DFT results

K2PtS2(013) (Immm) contacted by ZrN(100) (Fm-3m), lattice match 2 by r²SCAN+rVV10 with HSE06 band edges (remark: this method failed a lab check: a barrier's change between two metals on one substrate) → n-type Schottky barrier 0.434 eV, p-type Schottky barrier 1.97 eV